Computed values

DFT (PBEsol) run on BeMg2SeS2 in Cm finished: m_h* (harmonic average over directions) = 0.634 m0